First-principles data

harmonic transition-state theory on optB88-vdW//rev-vdW-DF2 run on reaction Sc(cyclo[CCHCHCHCH])Cp2* → ScCp2* + cyclo[CCHCHCHCH]* on Al/Sc-terminated Al3Sc(111) (remark: the same calculation in rev-vdW-DF2 missed its lab check on barriers; the surface itself rearranges; an adsorbate's ring lies on the surface, and has nearly left its metal) finished: log10 k_f(200 °C) in s⁻¹ = 4.5, log10 k_f(300 °C) in s⁻¹ = 5.8, log10 k_f(400 °C) in s⁻¹ = 6.8
harmonic transition-state theory on optB88-vdW//rev-vdW-DF2 run on decomposition of surface-bound C2H5 to surface-bound C2H4 and hydrogen adatom on Rh(100) (remark: the same calculation in rev-vdW-DF2 missed its lab check on barriers) finished: log10 k_f(200 °C) in s⁻¹ = 10.6, log10 k_f(300 °C) in s⁻¹ = 11.0, log10 k_f(400 °C) in s⁻¹ = 11.3, log10 k_b (s⁻¹ per site, unit coverages) at 300 °C = 6.6
harmonic transition-state theory on optB88-vdW//rev-vdW-DF2 run on dissociation of adsorbed CH3CH2OH into adsorbed CH2CH2OH and H on the Ir(111) surface precovered with 1.9 MeCp ligands per nm², 1.61 nm² cell (remark: the same calculation in rev-vdW-DF2 missed its lab check on clean surfaces' barriers) finished: log10 k_f(200 °C) in s⁻¹ = 2.8, log10 k_f(300 °C) in s⁻¹ = 4.4, log10 k_f(400 °C) in s⁻¹ = 5.5, log10 k_b (s⁻¹ per site, unit coverages) at 300 °C = 4.5
harmonic transition-state theory on rev-vdW-DF2 run on the reaction Al(CH3CH(CH2)CH3)3Cl* → Al(CH3CH(CH2)CH3)2Cl* + CH3CH(CH2)CH3* on Al/Ru-terminated RuAl(110) (remark: this method missed its lab check on barriers; a lower path, on which other bonds change too, may exist) finished: log10 k_f(200 °C) in s⁻¹ = 6.6, log10 k_f(300 °C) in s⁻¹ = 7.8, log10 k_f(400 °C) in s⁻¹ = 8.7, log10 k_b (s⁻¹ per site, unit coverages) at 300 °C = -4.5
harmonic transition-state theory on RPBE//rev-vdW-DF2 run on reaction Al(N(CH3)2)(Cp)* → Al(Cp)* + N(CH3)2* on Al-terminated NiAl(100) (remark: an adsorbate's ring lies on the surface, and has nearly left its metal) finished: log10 k_f(200 °C) in s⁻¹ = 2.0, log10 k_f(300 °C) in s⁻¹ = 3.9, log10 k_f(400 °C) in s⁻¹ = 5.3, log10 k_b (s⁻¹ per site, unit coverages) at 300 °C = 3.2
harmonic transition-state theory on RPBE//rev-vdW-DF2 run on the reaction Mo((CH3)3CN)2Cl2* → Mo(CH3C(CH2)(CH3)N)((CH3)3CN)Cl2* + H* on Mo(110) precovered with 14.3 Al per nm², 1.75 nm² cell (remark: an adsorbed state may be short-lived; it may split as it lands; may be too fast, as any rise to the separated fragments isn't counted) finished: log10 k_f(200 °C) in s⁻¹ = 2.7, log10 k_f(300 °C) in s⁻¹ = 4.4, log10 k_f(400 °C) in s⁻¹ = 5.7
harmonic transition-state theory on r2SCAN+rVV10//rev-vdW-DF2 run on reaction Si2Cl6* → 2 SiCl3* on Si-terminated PtSi(011) (axes b < a < c) precovered with 5.7 Cl per nm², 1.58 nm² cell (remark: the same calculation in rev-vdW-DF2 missed its lab check on clean surfaces' barriers; the surface itself rearranges; the layer rearranges into a higher form than its reference, and a lower one may exist; a lower path, on which other bonds change too, may exist; may be too fast, as any rise to the separated fragments isn't counted) finished: log10 k_f(200 °C) in s⁻¹ = -30.7, log10 k_f(300 °C) in s⁻¹ = -23.3, log10 k_f(400 °C) in s⁻¹ = -18.1
harmonic transition-state theory on r2SCAN+rVV10//rev-vdW-DF2 run on reaction Ru(CH2CHCHCH2)(PhEt)* → Ru(CH2CHCHCH2)* + PhEt* on Ru(0001) precovered with 7.5 O per nm², 1.59 nm² cell, PhEt: ethylbenzene (remark: the same calculation in rev-vdW-DF2 missed its lab check on clean surfaces' barriers; an adsorbate's ring lies on the surface, and has nearly left its metal; an adsorbed state may be short-lived; the saddle is mainly another motion than the bond's breaking; may be too fast, as any rise to the separated fragments isn't counted) finished: log10 k_f(200 °C) in s⁻¹ = 12.4, log10 k_f(300 °C) in s⁻¹ = 12.5, log10 k_f(400 °C) in s⁻¹ = 12.6
harmonic transition-state theory on optB88-vdW//rev-vdW-DF2 run on the reaction SiHCl3* → SiHCl2* + Cl* on Si-terminated tetragonal MoSi2(112) precovered with 6.5 Br per nm², 1.24 nm² cell (remark: the same calculation in rev-vdW-DF2 missed its lab check on clean surfaces' barriers; the surface itself rearranges; the layer rearranges into a lower form than its reference; the layer has a lower arrangement that the search missed; the barrier may be too high, as the path starts above the reactants' lowest state; counts from the reactant's rearranged layer; the top may be too high, as its layer is in a higher form than the reactant's) finished: log10 k_f(200 °C) in s⁻¹ = -12.7, log10 k_f(300 °C) in s⁻¹ = -8.5, log10 k_f(400 °C) in s⁻¹ = -5.5
harmonic transition-state theory on RPBE//rev-vdW-DF2 run on the reaction H2O* + I* → HI* + OH* on Co/Si-terminated CoSi2(110) finished: log₁₀(k_1/s⁻¹), forward step, per site with θ = 1 for each adsorbed reactant, T = 200 °C = 5.8, log₁₀(k_1/s⁻¹), forward step, per site with θ = 1 for each adsorbed reactant, T = 300 °C = 6.8, log₁₀(k_1/s⁻¹), forward step, per site with θ = 1 for each adsorbed reactant, T = 400 °C = 7.5, log10 k_b (s⁻¹ per site, unit coverages) at 300 °C = 10.7
harmonic transition-state theory on optB88-vdW//rev-vdW-DF2 run on Si2H6* → 2SiH3* step on Si-terminated TaSi2(10-12) + 11.8 Si/nm², 1.53 nm² cell (remark: the same calculation in rev-vdW-DF2 missed its lab check on clean surfaces' barriers) finished: log10 k_f(200 °C) in s⁻¹ = 0.1, log10 k_f(300 °C) in s⁻¹ = 2.1, log10 k_f(400 °C) in s⁻¹ = 3.5, log10 k_b (s⁻¹ per site, unit coverages) at 300 °C = -9.2, common logarithm of the reaction probability per molecule striking the surface from the gas at 300 °C = -8.7
harmonic transition-state theory on r2SCAN+rVV10//rev-vdW-DF2 run on reaction AlH(CH3)2* → Al(CH3)2* + H* on Al-terminated θ-CuAl2(001) precovered with 2.2 Me-amd per nm², 1.83 nm² cell, Me-amd: N,N'-dimethylacetamidinate (remark: the same calculation in rev-vdW-DF2 missed its lab check on clean surfaces' barriers; the layer has a lower arrangement that the search missed) finished: log10 k_f(200 °C) in s⁻¹ = 5.7, log10 k_f(300 °C) in s⁻¹ = 6.9, log10 k_f(400 °C) in s⁻¹ = 7.8, log10 k_b (s⁻¹ per site, unit coverages) at 300 °C = 11.2, log10 of the reactive sticking probability at 300 °C, assuming no blocking by the layer = 0.0
harmonic transition-state theory on RPBE//rev-vdW-DF2 run on SiH3N(CH3)2* dissociation to N(CH3)2* and SiH3* on the Si-terminated Mo3Si(110) surface at a precoverage of 7.4 Br nm⁻², 1.35 nm² cell (remark: may be too fast, as any rise to the separated fragments isn't counted; the reactant is unbound in this method, so this means little) finished: log10 k_f(200 °C) in s⁻¹ = -41.4, log10 k_f(300 °C) in s⁻¹ = -32.6, log10 k_f(400 °C) in s⁻¹ = -26.4